Simulation summary

Compound, System, Theory, Remark, Initial-state contribution to the In 1s binding energy shift from the average over In atoms in the defect-free film [eV], "ΔE_B(In 1s, initial state) with respect to the same site in the defect-free cell [eV]"
low-density non-crystalline InGaZnO4 (mass density 4.75 g/cm³), "In atom (bonded to 4 O; to 5 O without the defect; 2.29 Å from the defect) at an O vacancy (charge 0; the missing O was bonded to 2 In and 1 Ga; nearest metals Ga at 1.4 Å, In at 1.7 Å, In at 2.3 Å, Ga at 3.3 Å and Zn at 3.8 Å)", r²SCAN, not checked against measurements; a learned potential made the glass; with the core hole its sign may differ, 0.37, 0.50